Formula & Symmetry & Case & Functional & Remark & Highest Γ-point phonon frequency [cm^-1] \\
\hline
Sc4Au3In & R-3m & +2% biaxial strain in the (10-10) plane & r2SCAN & without LO-TO splitting & 222 \\
In$_5$GaS$_8$ & I$\bar{4}$, no. 82 & uniaxially strained by +1% along [110] & PET-OMAD-S (machine-learned potential) & without LO-TO splitting & 323 \\
SrNiF6 & R-3 & - & PBEsol & without LO-TO splitting & 636 \\
Zn$_4$S$_3$Se & Pmn2$_1$, no. 31 & - & r2SCAN & without LO-TO splitting & 330 \\
Pb4Cd2S3Se3 & C2/m & +2.25% uniaxial strain along [010] & PET-OMat-S (machine-learned potential) & without LO-TO splitting & 198 \\
Ca$_3$Al$_2$Te$_6$ & R3, no. 146 & -2% equibiaxial strain in (0001) & PBEsol & without LO-TO splitting & 332 \\
two-layer pseudowollastonite (calcium metasilicate) & C2/c, no. 15 & uniaxial ε_[001] = +2.4%, ε$_⊥$ = 0 & r2SCAN & without LO-TO splitting & 1152 \\
Ba2SnPbO6 & C2/m & +2% uniaxial strain along [100], other dimensions held & MACE-MPA-0 (machine-learned potential) & without LO-TO splitting & 612 \\
Cd$_2$HgSTe$_2$ & Imm2, no. 44 & - & PBEsol & without LO-TO splitting & 236 \\
AgCuSb & F-43m & -1.5% biaxial strain in the (001) plane & BEEF-vdW & without LO-TO splitting & 168 \\
Ti$_2$HfMoC$_4$ & P2/m, no. 10 & - & PBEsol & without LO-TO splitting & 733 \\
HfV4 & C2/m & on the lattice of HfNb4 & PBEsol & without LO-TO splitting & 187 \\
Cs$_3$RbAu$_4$ & Pm$\bar{3}$m, no. 221 & - & r2SCAN & without LO-TO splitting & 64 \\
ZnAlGaSe$_3$Te & P1, no. 1 & - & PBEsol & without LO-TO splitting & 354 \\
Ga$_2$TeS & P$\bar{3}$m1, no. 164 & +2.25% shear deformation between [1$\bar{1}$00] and [0001] & r2SCAN+D3(BJ) & without LO-TO splitting & 313 \\
LiTlSSe & I212121 & - & r2SCAN & without LO-TO splitting & 361 \\